Computed values

Formula & Symmetry & System & Method & net magnetization [μ_B/atom] \\
\hline
SrEu4Ag5 & P4/mmm & on the lattice of SrCa4Ag5 & DFT (r2SCAN) & 2.94 \\